DFT results

anatase-type TiO2 containing 1 oxygen vacancy and 1 Ti-site Ba for every 12 formula units, relaxed to zero stress, lowest-energy configuration sampled, SG P1, axes as in ideal anatase, a ≤ b by PBEsol (remark: the same calculation in r2SCAN+rVV10 missed its lab check; the anatase cell is partly reconstructed) → a-axis soft-mode frequency 223 1/cm, soft-mode wavenumber along b 45 1/cm, frequency of the soft mode polarized along c 247 1/cm, relative contribution of the soft mode to the lattice dielectric constant along a 0.13, relative weight of the soft mode in the phonon part of the permittivity (E ∥ b) 0.14, soft-mode share of the c-axis lattice permittivity 0.13